formula  space group  theory  result  experimental value
ZnMn4O8  Cm  r2SCAN+U  density 5.07 g/cm³; energy above competing phases 11 meV/atom  -
UMn2Si2  I4/mmm  r2SCAN  density 8.06 g/cm³; energy above competing phases -80 meV/atom; cohesive energy 4.73 eV/atom; states at Fermi level 0.46 per eV per atom  -
NiGeS  Pca21  r2SCAN+rVV10  density 6.18 g/cm³; cohesive energy 4.45 eV/atom  -
Mg2Ag  Pnma, No. 62  PBE  density 4.34 g/cm³; energy above competing phases 4 meV/atom; cohesive energy 2.02 eV/atom; states at Fermi level 0.33 per eV per atom  -
Ra3Ba5Pb4  Pm, No. 6  r2SCAN+rVV10  density 6.65 g/cm³; energy above competing phases 20 meV/atom; cohesive energy 3.07 eV/atom  -
AgCuF6  R-3, No. 148  PBE  density 4.19 g/cm³; energy above competing phases -12 meV/atom; cohesive energy 2.81 eV/atom  -
CsTaS3  Cmc21, No. 36  r2SCAN  density 4.40 g/cm³; cohesive energy 4.87 eV/atom  -
CsNiCl3  P63/mmc, No. 194  r2SCAN+U  density 3.65 g/cm³; energy above competing phases -56 meV/atom  -
Cs3SbS2F4  P-1, No. 2  r2SCAN+rVV10  density 4.10 g/cm³; energy above competing phases 79 meV/atom; cohesive energy 3.64 eV/atom  -
Na2MnO2  Immm, No. 71  r2SCAN  density 3.42 g/cm³; cohesive energy 3.91 eV/atom  -
LiBa2AgAs2  P-6m2, No. 187  r2SCAN+rVV10  density 5.50 g/cm³; energy above competing phases 1 meV/atom; cohesive energy 3.63 eV/atom  -
Cs2NiAs2  P21/c, No. 14  r2SCAN  density 3.92 g/cm³; energy above competing phases 210 meV/atom; cohesive energy 2.69 eV/atom; states at Fermi level 0.49 per eV per atom  -
Cu2Ni3O5  C2/c, No. 15  r2SCAN  density 6.82 g/cm³; cohesive energy 4.57 eV/atom  -
Li2CoO3  Fdd2, No. 43  r2SCAN+U  density 4.21 g/cm³  -
Ca2Zr3O8  C2/m, No. 12  r2SCAN  density 4.30 g/cm³; energy above competing phases 59 meV/atom; cohesive energy 6.95 eV/atom  -
Ge2As2Te5  Cm, No. 8  r2SCAN+rVV10  density 6.25 g/cm³; cohesive energy 2.99 eV/atom  Ge2As2Te5 (trigonal, P-3m1): density = 6.3 g/cm³ (X-ray density)
LiInO2  I41/amd, No. 141  r2SCAN  density 5.85 g/cm³  -
HgZn(SCN)4  I-4, No. 82  r2SCAN  density 2.91 g/cm³; energy above competing phases 273 meV/atom; cohesive energy 4.43 eV/atom  -
CsNa2Bi3F12  P3, No. 143  PBE  density 5.98 g/cm³; energy above competing phases 39 meV/atom; cohesive energy 3.88 eV/atom  -
TlCuMnS2  P4/nmm, No. 129  r2SCAN  density 5.94 g/cm³; energy above competing phases 72 meV/atom; cohesive energy 3.63 eV/atom; states at Fermi level 0.43 per eV per atom  -
Sr8RuSi  P4/nmm, No. 129  r2SCAN  density 2.93 g/cm³; energy above competing phases 12 meV/atom; cohesive energy 2.72 eV/atom; states at Fermi level 1.25 per eV per atom  -
MgNi2Sn  Fm-3m  PBEsol  density 7.65 g/cm³; states at Fermi level 0.49 per eV per atom  -
Ge2O3  R-3c, No. 167  r2SCAN  density 3.80 g/cm³; cohesive energy 4.76 eV/atom  -
UTa2N2  R-3m, No. 166  r2SCAN  density 15.16 g/cm³; energy above competing phases -6 meV/atom; cohesive energy 7.42 eV/atom; states at Fermi level 0.40 per eV per atom  -
La2HfO4Te  P4/mmm, No. 123  PBE  density 7.61 g/cm³; cohesive energy 6.72 eV/atom  -
CuAlSi2N4  I-4, No. 82  r2SCAN  density 4.29 g/cm³; energy above competing phases 86 meV/atom; cohesive energy 5.57 eV/atom  -
NaCo2InS4  P-3m1  r2SCAN  density 4.05 g/cm³; energy above competing phases 46 meV/atom; cohesive energy 3.86 eV/atom  -
V2CN  P63/mmc, No. 194  r2SCAN  density 5.99 g/cm³; energy above competing phases 148 meV/atom; cohesive energy 6.27 eV/atom; states at Fermi level 0.50 per eV per atom  -
B8 MnO  -  r2SCAN+U  density 5.45 g/cm³; energy above competing phases 96 meV/atom  MnO (Fm-3m): density = 5.44 g/cm³ (given as specific gravity)
Ba2PI  R-3m, No. 166  PBE  density 4.38 g/cm³; energy above competing phases -83 meV/atom; cohesive energy 3.62 eV/atom  density = 4.48 g/cm³ (anti-α-NaFeO2 type)
KP4N7  Pnma  r2SCAN  density 3.07 g/cm³; cohesive energy 4.64 eV/atom  -
Li4ZnIrO6  C2  r2SCAN  density 5.84 g/cm³; energy above competing phases 19 meV/atom; cohesive energy 4.32 eV/atom  -